Computed values

When an O atom (in C4H10O3P; bonded to P, and to Hf of the surface; one of 2 alike) of reacted BuPO3H2 (split into C4H10O3P (on Hf) and H (on O)) on (-111)-oriented monoclinic HfO2 after surface hydroxylation (2.3 × 10¹⁴ terminal and 2.3 × 10¹⁴ bridging OH groups/cm²) (θ = 0.76 nm⁻²) is calculated with PBEsol ΔSCF on r2SCAN+rVV10 geometries (remark: its lab check passed, but had no case like this; other products may be lower), the O 1s core-electron binding energy (CEBE) from the adsorbate-free substrate's vacuum level on a scale anchored to one measured line is 536.37 eV and the ΔBE(O 1s) vs. the substrate peak is 1.02 eV.